Simulation summary

1. InTi3Si2 in P4/mmm: LDA formation energy from the elements -0.49 eV per atom
2. Zr2LaSrO6 in I-42m: HSE06 (remark: doubtful: it includes the strain energy of another functional's geometry) formation energy from the elements -3.30 eV per atom
3. Au2PdBa in R-3m: LDA (remark: doubtful: it includes the strain energy of another functional's geometry) formation energy from the elements -0.46 eV per atom
4. ditin trisulfide (Sn2S3) in R-3m: r²SCAN+rVV10 formation energy from the elements -0.52 eV per atom [observed: Sn2S3 (Pnma): formation enthalpy -63 kcal/mol, or -0.546 eV/atom (298 K)]
5. MoNi2Zn in P4/mmm: PET-OMat-S (machine-learned potential) formation energy from the elements -0.15 eV per atom
6. Be4KAs3 in P4/mmm: PBEsol formation energy from the elements -0.25 eV per atom
7. MoV in Pm-3m: PBEsol formation energy from the elements -0.13 eV per atom
8. Cs2HgCl in Cmcm: r2SCAN formation energy from the elements -1.22 eV per atom
9. ZnAg2SiS2Se2 in Fmm2: SCAN (remark: doubtful: it includes the strain energy of another functional's geometry) formation energy from the elements -0.47 eV per atom
10. Cs2GaScO4 in P2/m: LDA (remark: doubtful: it includes the strain energy of another functional's geometry) formation energy from the elements -2.35 eV per atom
11. Mg6PtAg in I4/mmm: PBEsol formation energy from the elements -0.29 eV per atom
12. vacancy-ordered double perovskite RuCs2Br6: r2SCAN formation energy from the elements -1.33 eV per atom
13. Fe2CaI6 in C2/m: BEEF-vdW (remark: doubtful: it includes the strain energy of another functional's geometry) formation energy from the elements -0.79 eV per atom
14. Al5NiY3 in P-62m: LDA formation energy from the elements -0.60 eV per atom
15. SrRhSi6 in P4/mmm: r2SCAN formation energy from the elements -0.28 eV per atom
16. Nb3Pd in Cmmm: r2SCAN formation energy from the elements -0.18 eV per atom